First-principles data

SrRuTeO6 [P312] | HISS | volume: 13.9 Å³ per atom
Hf2TiNi4Ge4 [Immm], neutral germanium on the nickel site, 33-atom cell, from the pure elements | r2SCAN+rVV10 (remark: doubtful: it includes the strain energy of another functional's geometry) | formation energy: 2.44 eV
Sr2Ca2In2N (110) [I4_1/amd], 5.5 Å film | r²SCAN | density of states within about 0.2 eV of the Fermi level: 0.774 states/eV per atom
Hf2Co2Zn [Immm] | HSE12 | density of states within about 0.2 eV of the Fermi level: 0.481 states/eV per atom
A15 trimolybdenum silicide, palladium replacing silicon, 25% Pd | HSEsol | density of states within about 0.4 eV of the Fermi level: 0.391 states/eV per atom
LuBiO4 [C2/c] | PBEsol (remark: without LO-TO splitting) | highest zone-center phonon frequency: 619 cm⁻¹
MoFe2Pt3 [P4/mmm] | r²SCAN | transverse speed of sound in a polycrystal: 2.767 km/s | elastic Debye temperature: 378.5 K
Ta4MoSe10 [Cm], antimony replacing tantalum (site 3 of 4), 1 in 12 | rVV10 | substitution energy: 3.32 eV